{"compound": "clean (0001)-oriented α-Al₂O₃ surface", "system": "C atom (bonded to 3 H and Ga; C-Ga 1.99 Å) of intact adsorbed GaMe3, adsorbate coverage of 0.73 per nm²", "method": "PBEsol ΔSCF on r²SCAN+rVV10 geometries", "remark": "its lab check passed, but had no case like this; at best metastable, as a reacted form is lower", "C 1s XPS binding energy referred to the vacuum level of the surface before adsorption and calibrated to a single measured peak [eV]": 289.66}
{"compound": "dehydrated amorphous SiO₂ with strained, exposed Si sites and 1.4 free OH/nm²", "system": "C atom (in C5HF6O2; bonded to 3 F and C; C-F 1.33 to 1.35 Å, C-C 1.55 Å) of reacted hexafluoroacetylacetone (enol) (split into C5HF6O2 (on Si) and H (on O)), adsorbate coverage of 0.69 per nm²", "method": "HSE06 ΔSCF on r²SCAN+rVV10 geometries", "remark": "its lab check passed, but had no case like this; one small patch, and a learned potential made the glass; the surface is metastable, as it has a lower form; other products may be lower", "C 1s XPS binding energy referred to the vacuum level of the surface before adsorption and calibrated to a single measured peak [eV]": 298.30}
{"compound": "monoclinic HfO₂(-111) hydroxylated to 2.3 bridged and 2.3 terminal OH groups/nm²", "system": "C atom (bonded to 3 H and O; one of 3 alike) of intact adsorbed SiPh(OMe)3, adsorbate coverage of 0.76 per nm²", "method": "HSE06 ΔSCF on r²SCAN+rVV10 geometries", "remark": "its lab check passed, but had no case like this", "C 1s XPS binding energy referred to the vacuum level of the surface before adsorption and calibrated to a single measured peak [eV]": 291.24}
{"compound": "bare Ru(0001) slab", "system": "C atom (in C4H10AlO; bonded to H, O and 2 C) of reacted AlMe2(OiPr) (split into C4H10AlO (on Ru) and CH3 (on Ru)), adsorbate coverage of 0.99 per nm²", "method": "PBEsol ΔSCF on r²SCAN+rVV10 geometries", "remark": "its lab check passed, but had no case like this; other products may be lower", "C 1s binding energy (referenced to the Fermi level, calibrated to one measured line) [eV]": 285.93}
{"compound": "bare Si(100), with buckled dimers (p(2×2))", "system": "C atom (bonded to 3 H and Si; one of 6 alike) of intact adsorbed SiMe3(NHSiMe3), coverage 0.85 per nm²", "method": "r²SCAN ΔSCF on r²SCAN+rVV10 geometries", "remark": "its lab check passed, but had no case like this; at best metastable, as a reacted form is lower", "C 1s XPS binding energy referred to the vacuum level of the surface before adsorption and calibrated to a single measured peak [eV]": 289.42}
{"compound": "bare Mo(110) slab", "system": "C atom (in CH3; bonded to 3 H, and to 3 Mo of the surface) of the adsorbed product of the step GaMe3 → GaMe2* + Me*, adsorbate coverage of 0.89 per nm²", "method": "RPBE ΔSCF on r²SCAN+rVV10 geometries", "remark": "its lab check passed, but had no case like this; the product may have lower forms", "C 1s binding energy (referenced to the Fermi level, calibrated to one measured line) [eV]": 284.26}
{"compound": "bare, unpassivated amorphous InGaZnO₄", "system": "C atom (bonded to F and 2 C, and to Ga of the surface) of intact adsorbed hexafluorobutadiene, adsorbate coverage of 0.86 per nm²", "method": "PBEsol ΔSCF on r²SCAN+rVV10 geometries", "remark": "its lab check passed, but had no case like this; one small patch, and a learned potential made the glass; a bond of the surface opens", "C 1s XPS binding energy referred to the vacuum level of the surface before adsorption and calibrated to a single measured peak [eV]": 292.13}
{"compound": "bare Rh(111) slab", "system": "C atom (in C5H5Ru; bonded to H, 2 C and Ru; one of 5 alike) of the adsorbed product of the step RuCp2 → Ru(C5H5)* + C5H5*, adsorbate coverage of 1.01 per nm²", "method": "PBEsol ΔSCF on r²SCAN+rVV10 geometries", "remark": "its lab check passed, but had no case like this; the product may have lower forms", "C 1s binding energy (referenced to the Fermi level, calibrated to one measured line) [eV]": 284.58}
{"compound": "Ir(111)-(2×2) with 0.25 ML of O in fcc sites", "system": "C atom (in C14H17Ru; bonded to H, 2 C and Ru; one of 8 alike) of the adsorbed product of the step Ru(EtCp)2 → C14H17Ru* + H* (Ru(EtCp)2 dissociates at a C-H bond of an ethyl's CH3), adsorbate coverage of 0.98 per nm²", "method": "RPBE ΔSCF on r²SCAN+rVV10 geometries", "remark": "its lab check passed, but had no case like this; the product may have lower forms; the hole is probably overscreened in this small cell; a charge-transfer final state, so the main line may lie higher", "C 1s binding energy (referenced to the Fermi level, calibrated to one measured line) [eV]": 284.19}